{"compound": "AgI", "space_group": "F-43m, No. 216", "system": "conduction electrons", "method": "HSE06 + spin-orbit coupling", "thermopower at 600 K for a doping level of 1e+18 cm⁻³ [μV K⁻¹]": -386, "thermopower at 600 K for a doping level of 1e+19 cm⁻³ [μV K⁻¹]": -198, "thermopower at 600 K for a doping level of 1e+20 cm⁻³ [μV K⁻¹]": -64}
{"compound": "Ga2Se2S", "space_group": "Cc, No. 9", "system": "hole carriers", "method": "r2SCAN + spin-orbit coupling", "thermopower at 600 K for a doping level of 1e+18 cm⁻³ [μV K⁻¹]": 657, "thermopower at 600 K for a doping level of 1e+19 cm⁻³ [μV K⁻¹]": 460, "thermopower at 600 K for a doping level of 1e+20 cm⁻³ [μV K⁻¹]": 268, "thermopower at 600 K for a doping level of 1e+21 cm⁻³ [μV K⁻¹]": 110}
{"compound": "BaAuF6", "space_group": "P-1, No. 2", "method": "r2SCAN and HSE06", "wavenumber ν̃ of the most intense IR line [cm⁻¹]": 369, "absolute infrared intensity of the most intense band [km/mol]": 402, "total infrared intensity [km/mol]": 1523, "frequency of the highest polar LO mode [cm⁻¹]": 619}
{"compound": "Bi2O2S", "space_group": "I4/mmm, No. 139", "system": "conduction electrons", "method": "HSE06 + spin-orbit coupling", "(S²σ/τ)_max at T = 300 K [×10¹⁰ W/(m K² s)]": 3.6, "(S²σ/τ)_max at T = 600 K [×10¹⁰ W/(m K² s)]": 13, "(S²σ/τ)_max at T = 900 K [×10¹⁰ W/(m K² s)]": 26}
{"compound": "CaMg6VO8", "space_group": "P4/mmm, No. 123", "system": "at a temperature of 600 K", "method": "r2SCAN+U", "median phonon MFP for thermal transport [nm]": 41, "median heat-carrier speed [km/s]": 5.3, "thermal-conductivity-weighted median phonon lifetime [ps]": 7.9}
{"compound": "BaHBr", "space_group": "P4/nmm, No. 129", "system": "conduction electrons", "method": "r2SCAN + spin-orbit coupling", "thermopower at 600 K for a doping level of 1e+18 cm⁻³ [μV K⁻¹]": -504, "thermopower at 600 K for a doping level of 1e+19 cm⁻³ [μV K⁻¹]": -308, "thermopower at 600 K for a doping level of 1e+20 cm⁻³ [μV K⁻¹]": -132}
{"compound": "VO2F", "space_group": "Cc, No. 9", "system": "at a temperature of 300 K", "method": "r²SCAN", "phonon thermal conductivity along the a axis [W m⁻¹ K⁻¹]": 4.0, "lattice thermal conductivity along the b axis [W m⁻¹ K⁻¹]": 4.2, "lattice thermal conductivity along [001] [W m⁻¹ K⁻¹]": 6.8}
{"compound": "Ga4GeSb2Se", "space_group": "I-42m", "system": "electrons", "method": "HSE06 + spin-orbit coupling", "thermopower at 600 K for a doping level of 1e+18 cm⁻³ [μV K⁻¹]": -409, "thermopower at 600 K for a doping level of 1e+19 cm⁻³ [μV K⁻¹]": -226, "thermopower at 600 K for a doping level of 1e+20 cm⁻³ [μV K⁻¹]": -89}